Mg at the Ti position in rutile titania (charge -1, spin 1/2, about Cs symmetry, nucleus: Ti with 6 O at 1.85 to 2.10 Å, 2.1 Å from the atom with the most spin) was studied in HSE06 (remark: this charge is never the stable one), where its isotropic ⁴⁷Ti hyperfine coupling a equals 3.15 MHz, its axial ⁴⁷Ti hyperfine coupling b (A∥ = a + 2b) equals -0.19 MHz, its quadrupole coupling eQVzz/h of ⁴⁷Ti equals -13.3 MHz, its field-gradient asymmetry η equals 0.26, its net spin on the atom (in its Voronoi cell) equals -0.022 electrons and its net s spin on the atom (in its PAW sphere) equals -0.001 electrons.